DFT results

## interstitial H in amorphous In-Ga-Zn oxide (In:Ga:Zn = 1:3:6), 154-atom sample no. 7
r²SCAN + transition-state theory results
remark: a learned potential made the glass; the activation energy is too high, to judge by measurements
log10 of the defect's diffusivity in cm²/s (charge +1, at 100 °C): -16.2
log10 of the defect's diffusivity in cm²/s (charge +1, at 200 °C): -13.1
log10 of the defect's diffusivity in cm²/s (charge +1, at 300 °C): -11.0
log10 of the defect's diffusivity in cm²/s (charge +1, at 400 °C): -9.6

## amorphous Ta2O5 surface bearing 4.7 OH groups per nm², MoO2Cl2 adsorbed on a full inhibitor layer of aniline (bound by aniline + OH* → C6H6N* + H2O; 3.9 per nm²), supercell area of 1.27 nm²
transition-state theory on r²SCAN+rVV10 results
remark: not checked against measurements; one patch of a glass that a learned potential made; the slab has a lower form; with estimated vibrations
log10 of the rate constant of molecular desorption in s⁻¹ (250 °C): 12.6

## β-Ga2O3 (C2/m), Al on Ga's site next to interstitial O, in its lowest form at each charge
DFT-HSE06 results
remark: the supercell may bias an open shell's anisotropy; not checked against measurements
lowest principal value of the elastic dipole (positive if it expands the crystal) (charge +1, Fermi level at the valence band top): 4.1 eV
middle principal value of the elastic dipole (positive if it expands the crystal) (charge +1, Fermi level at the valence band top): 6.3 eV
highest principal value of the elastic dipole (positive if it expands the crystal) (charge +1, Fermi level at the valence band top): 11.0 eV

## yttrium-doped bulk AlN in the graphite-like hexagonal phase (sheets held planar, 8.33% total doping on a cation basis, alternating doped and undoped sheets), no applied stress or strain, modeled with an Al44Y4N48 cell
r²SCAN+rVV10 results
remark: the same calculation in HSE06 missed its lab check
calculated band gap (counting any defect levels): 3.14 eV

## gas-phase dissociative electron attachment e⁻ + TiCl3(NEtMe) → TiCl2(NEtMe) + Cl⁻
B2GP-PLYP-D3(BJ)//ωB97X-D3(BJ) results
remark: not checked against measurements
thermochemical threshold energy at 0 K: 0.86 eV

## a-In–Ga–Zn–O with cation ratio In:Ga:Zn = 4:2:3, O atom (bonded to 2 In and 2 Zn at 2.02 to 2.14 Å), defect-free, melt-quenched sample 6
DFT-r2SCAN results
remark: such values missed their lab check; a learned potential made the glass
quadrupole coupling C_Q of ¹⁷O: -2.74 MHz
field-gradient asymmetry η: 0.75

## ring species CH(SiH)CHCHCHCH adsorbed on TiSi(210) with Si as the outermost layer (b axis shortest, a axis longest)
rev-vdW-DF2 results
net Bader charge on the adsorbate: -0.42 e
work function change on adsorption (one adsorbate per 0.97 nm²): -0.45 eV
highest harmonic wavenumber of the adsorbate: 3128 cm-1

## Rh (Fm-3m), Pd_Rh at the unstable stacking fault along the 1/6[11-2] slip path on (111)
DFT-r2SCAN results
Bader charge of Pd (on the site nearest the fault plane): -0.10 e
distance from Pd to its nearest atom (on the site nearest the fault plane): 2.663 Å
Bader charge of Pd (far from the fault): -0.09 e
distance from Pd to its nearest atom (far from the fault): 2.708 Å
relaxation volume (far from the fault): 1.1 Å³

## gaseous Ta(iPr)Cl4, name: tetrachloro(isopropyl)tantalum
PBE0-D3(BJ)//ωB97X-D3(BJ) results
remark: not checked against measurements
vertical ionization energy: 9.75 eV
adiabatic ionization energy: 8.27 eV
vertical electron affinity: 1.83 eV
adiabatic electron affinity: 2.07 eV
anion vertical detachment energy: 2.36 eV

## neutral Mg atom interacting with a neutral In atom in vacuum, lowest state identified, atoms colliding head-on, vs. initial relative kinetic energy
scalar-relativistic r²SCAN results
remark: not checked against measurements
distance of closest approach (at 1 eV): 2.194 Å
distance of closest approach (at 3 eV): 1.960 Å
distance of closest approach (at 10 eV): 1.604 Å
distance of closest approach (at 30 eV): 1.294 Å
distance of closest approach (at 100 eV): 1.007 Å
distance of closest approach (at 300 eV): 0.764 Å

## gaseous SnH2(SiH3), name: dihydrido(silyl)tin
B2GP-PLYP-D3(BJ)//ωB97X-D3(BJ) results
remark: not checked against measurements
vertical ionization energy: 7.88 eV
adiabatic ionization energy: 7.12 eV
vertical electron affinity: 1.40 eV
adiabatic electron affinity: 2.09 eV
anion vertical detachment energy: 2.67 eV

## h-BN (P6_3/mmc), B-site Al (AlB), at the measured lattice, charge 0, atom: N with 3 B at 1.50 Å and 1 Al at 2.09 Å, 2.1 Å from the defect
r²SCAN ΔSCF results
remark: such values missed their lab check
core-level N 1s binding-energy shift (relative to the perfect crystal): 1.31 eV
initial-state part of the N 1s shift (relative to the perfect crystal): 1.43 eV
final-state (screening) part of the N 1s shift (relative to the perfect crystal): -0.12 eV

## gas-phase reaction Cu(nacnac)(PMe3) → Cu(nacnac) + PMe3, nacnac: N,N'-dimethyl-2,4-pentanediiminato
a collision-limit estimate on PBE0-D3(BJ) results
remark: not checked against measurements
log10 of an upper bound on the high-pressure rate constant in s⁻¹ (200 °C): 2.3
log10 of an upper bound on the high-pressure rate constant in s⁻¹ (300 °C): 5.1
log10 of an upper bound on the high-pressure rate constant in s⁻¹ (400 °C): 7.1

## amorphous SiO2 surface bearing 4.1 OH groups per nm², trimethylaluminium adsorbed on a full inhibitor layer of (dimethylamino)trimethylsilane (bound by SiMe3(NMe2) + H* → SiC3H9* + C2H7N; 2.8 per nm²), supercell area of 1.45 nm²
transition-state theory on r²SCAN+rVV10 results
remark: not checked against measurements; one patch of a glass that a learned potential made; the slab has a lower form; with estimated vibrations
Arrhenius activation energy of molecular desorption (250 °C): 0.45 eV
log10 of the prefactor of molecular desorption in s⁻¹ (250 °C): 15.9
log10 of the rate constant of molecular desorption in s⁻¹ (150 °C): 10.5
log10 of the rate constant of molecular desorption in s⁻¹ (250 °C): 11.6
log10 of the rate constant of molecular desorption in s⁻¹ (350 °C): 12.3

## Pt2B (P6_3/mmc), after r2SCAN structural relaxation
PBEsol + Boltzmann transport with a constant mean free path results
remark: not checked against measurements; the lattice has imaginary phonons at 295 K in one or more functionals
transverse orbital magnetoresistance Δρ/ρ (averaged over three axes, with field times mean free path at 100 T nm): 0.90 %
transverse orbital magnetoresistance Δρ/ρ (averaged over three axes, with field times mean free path at 1000 T nm): 27 %
longitudinal orbital magnetoresistance Δρ/ρ (averaged over three axes, with field times mean free path at 100 T nm): 0.38 %
longitudinal orbital magnetoresistance Δρ/ρ (averaged over three axes, with field times mean free path at 1000 T nm): 9.0 %

## bare Ru(0001), HfCl4 adsorbed on a full inhibitor layer of 3-hexyne (bound by hexyne → C6H9* + ½ H2; 3.2 per nm²), less one molecule per cell,, 1.57 nm² cell
optB88-vdW//r²SCAN+rVV10 results
remark: not checked against measurements; it binds more strongly between the inhibitors
molecular adsorption energy (negative if bound): -0.52 eV